Simulation summary

Task: estimate the PET-OMat-S (machine-learned potential) result for ordered SnSe$_{0.5}$Te$_{0.5}$ in R-3m, rhombohedral (same cell size and shape as Pb$_2$SeTe).
Answer: lowest optical phonon frequency at Γ (imaginary shown as negative) -67.31 cm-1